Calculated properties

| formula | symmetry | case | functional | calculated bandgap energy [eV] |
|---|---|---|---|---|
| rhombohedral BeZn₄S₅ | R3m | - | HISS | 4.19 |
| trigonal MgCdSSe (112̄0) surface | P3m1 | film thickness 4.2 Å | DFT-PBEsol | 2.72 |
| Ir8Cu | I4/mmm | (100) surface, 16.2 Å film | DFT (LDA) | 0.00 |
| tetragonal CaV₂Ga₄ (101) surface | I4/mmm | film thickness 4.0 Å | HISS | 0.00 |